Calculated properties

crystal	symmetry	system	theory	result
intermetallic FeIr2Rh	-	(100) film, approximately 8 Å in thickness, {110}-oriented in the parent tetragonal frame, chromium in place of the outermost iron	PBEsol+DMFT	maximum dynamically screened moment of a d shell in the paramagnetic state 2.263 μ_B; largest instantaneous d-shell magnetic moment 2.966 μ_B
B19 TiAu	Pmma	(100) surface, 18.4 Å thick layer	PBEsol+DMFT	maximum dynamically screened moment of a d shell in the paramagnetic state 0.760 μ_B; largest instantaneous d-shell magnetic moment 1.808 μ_B; m*/m_band 1.618
Mn4ZnGaC2 (manganese zinc gallium carbide)	P-6m2	-	PBEsol+DMFT	maximum dynamically screened moment of a d shell in the paramagnetic state 1.757 μ_B; largest instantaneous d-shell magnetic moment 2.514 μ_B
intermetallic IrCoGa2	P4/mmm	Cu_Co, 1 out of 8	PBEsol+DMFT	maximum dynamically screened moment of a d shell in the paramagnetic state 0.240 μ_B; largest instantaneous d-shell magnetic moment 1.377 μ_B
intermetallic Fe5Ga2Al	I4/mmm	-	PBEsol+DMFT	maximum dynamically screened moment of a d shell in the paramagnetic state 2.195 μ_B; largest instantaneous d-shell magnetic moment 2.533 μ_B
L12 Fe3Ga	-	Pt_Fe, 16.7% Pt substitution	PBEsol+DMFT	maximum dynamically screened moment of a d shell in the paramagnetic state 2.059 μ_B; largest instantaneous d-shell magnetic moment 2.472 μ_B
Tl2InTiCl6	R-3	-	PBEsol+DMFT	maximum dynamically screened moment of a d shell in the paramagnetic state 1.003 μ_B; largest instantaneous d-shell magnetic moment 1.409 μ_B
intermetallic ScCo4Zn	F-43m	neutral V_Zn, supercell size: 24 atoms	PBEsol+DMFT	maximum dynamically screened moment of a d shell in the paramagnetic state 0.600 μ_B; largest instantaneous d-shell magnetic moment 1.522 μ_B